DFT results

vdW-DF-cx run on Ni2ScP2 in I4/mmm, (100) slab, film thickness 7.4 Å finished: work function = 4.4 eV
optB88-vdW run on CuNiYLa in F-43m, (110) slab, film thickness 9.8 Å finished: work function = 2.2 eV
DFT-PBEsol run on Pt2MnZr in I4/mmm, (100) slab, film thickness 10.0 Å finished: work function = 4.3 eV
r2SCAN+rVV10 run on Ti2ZrHfN4 in P4mm, (110) slab, film thickness 6.6 Å finished: work function = 2.4 eV
HISS run on AlCa2Si, thin film exposing the (010) face, film thickness ~11 Å, plane indexed on the ordered lattice, Sr replacing the outermost Ca atoms finished: work function = 3.1 eV
v2-sregTM run on PtCu2Al in I-4m2, (100) surface, 7.5 Å film finished: work function = 4.7 eV
DFT-PBEsol run on NiLaGe in P6_3/mmc, (11-20) slab, film thickness 4.1 Å finished: work function = 3.8 eV
DFT-PBEsol run on Mg2Ag3In in P-3m1, (10-10) surface, 12.2 Å film finished: work function = 3.8 eV
DFT (r2SCAN) run on Zn2CuY3 in P4/mmm, (101) slab, film thickness 13.2 Å finished: work function = 3.5 eV
SOGGA run on CuAuRh2Sc4 in R-3m, (10-10) slab, film thickness 4.0 Å finished: work function = 3.1 eV
rVV10 run on CaBi, (10-10) film, about 13 Å thick (remark: doubtful) finished: work function = 3.0 eV
DFT-PBEsol run on Sc6Sb5Se in C2/m, (010) slab, film thickness 18.3 Å finished: work function = 4.2 eV
SOGGA run on Au3Ag2In3 in P63/mcm, (10-11) surface, 11.0 Å film finished: work function = 4.3 eV
DFT (r2SCAN) run on VSn, (10-11) film, about 8 Å thick, with In for the outermost Sn (remark: doubtful) finished: work function = 3.8 eV
optPBE-vdW run on PdV2S2Se4 in C2/m, sheet, 2 layers finished: work function = 5.5 eV
AM05 run on Cu4NiCo in P3m1, (11-20) slab, film thickness 5.0 Å finished: work function = 4.1 eV
DFT (LDA) run on AlIr2ZrCa in I-4m2, (100) slab, film thickness 8.4 Å finished: work function = 3.3 eV
hybrid DFT (HSE06) run on MoTa4, thin film exposing the (100) face, slab thickness ca. 11 Å, Miller indices {210} in the underlying cubic lattice, Nb substitution at the outermost Ta positions finished: work function = 3.9 eV
DFT-PBEsol run on Hf3RuPd2, (110) film, about 9 Å thick, with Rh for the outermost Pd finished: work function = 4.1 eV
DFT (r2SCAN) run on NbTa2 in P-3m1, (10-10) slab, film thickness 12.0 Å finished: work function = 3.8 eV
DFT (LDA) run on Ti2NbC3 in P-3m1, (11-20) slab, film thickness 9.2 Å finished: work function = 3.9 eV
HISS+SOC run on BiSnAu2 in Pmmn, (100) slab, film thickness 6.6 Å finished: work function = 4.5 eV
r2SCAN+SOC run on Ti2HfC3 in I4/mmm, (100) slab, film thickness 9.4 Å finished: work function = 3.6 eV
hybrid DFT (HSE06) run on NiNbO4 in C2/m, (001) surface, 18.4 Å film finished: work function = 6.9 eV
r2SCAN+D4 run on Li2CdTl in F-43m, (110) surface, 4.8 Å film (remark: doubtful) finished: work function = 3.7 eV
hybrid DFT (HSE06) run on InCuPt2 in I4/mmm, (100) slab, film thickness 6.0 Å (remark: doubtful: the k-mesh, or the interpolation on it, may be too coarse) finished: work function = 4.7 eV
vdW-DF3-opt2 run on AuPtW in P4/nmm, (101) slab, film thickness 8.1 Å finished: work function = 5.3 eV
DFT-PBEsol run on TaHfSi in P4/nmm, (100) slab, film thickness 11.3 Å finished: work function = 4.2 eV
HSE12 run on YLaBC2 in I4mm, (100) slab, film thickness 9.4 Å (remark: doubtful: the cell's symmetry or starting geometry may have kept it from a lower structure) finished: work function = 3.8 eV
DFT-PBEsol run on Ti5Co7 in P-3m1, (10-10) surface, 8.2 Å film finished: work function = 4.2 eV
mTASK run on Al2Ru in I4/mmm, (001) slab, film thickness 4.2 Å finished: work function = 3.0 eV
DFT-PBEsol run on ordered Hf0.8Zr0.2Co in P4/mmm, (110) slab, film thickness 6.6 Å finished: work function = 4.1 eV